Calculated properties

(001)-oriented CoNiGeSi surface (P2$_1$/m), slab thickness = 5.9 Å by PBE -> work function φ 4.34 eV